Computed values

Within hybrid DFT (HSE06), triclinic copper metavanadate (CuV2O6) (space group P-1, no. 2) (-1% [001] uniaxial strain) is found to have a volume of 13 Å³/atom.

Within DFT (PBEsol), Sr2NaLaIr (space group P4/mmm) is found to have a resistivity times mean free path, ρλ (in the basal plane) of 28.62 10⁻¹⁶ Ω m², a resistivity times mean free path, ρλ (along c) of 29.08 10⁻¹⁶ Ω m², a Poisson's ratio (Hill average) of 0.279, a longitudinal speed of sound in a polycrystal of 3.420 km/s, a transverse speed of sound in a polycrystal of 1.894 km/s and an elastic Debye temperature of 185.4 K.

tetragonal scandium niobate (ScNbO4) (space group I4_1/a, no. 88) was studied in DFT (PBEsol) (remark: without LO-TO splitting), where its top optical phonon equals 775 cm-1.

Within PET-OMat-S (machine-learned potential), orthorhombic Pt2NiGe (space group Fmmm, no. 69) is found to have a volume of 14 Å³/atom.

orthorhombic TiGeO4 (space group Cmmm, no. 65) was studied in PET-OMAD-S (machine-learned potential) (remark: without LO-TO splitting), where its top optical phonon equals 789 cm-1.

orthorhombic Ba5P4 (space group Cmce, no. 64) was studied in DFT (r2SCAN) (remark: without LO-TO splitting), where its top optical phonon equals 366 cm-1.

Within hybrid DFT (HSE06), trigonal TiSi2C3 (space group P3m1, no. 156) (remark: doubtful: it includes the strain energy of another functional's geometry) is found to have an energy of formation of -0.2 eV/atom.

orthorhombic W2Re (space group Cmmm, no. 65) was studied in AM05 (remark: doubtful: it includes the strain energy of another functional's geometry), where its energy of formation equals 0.1 eV/atom.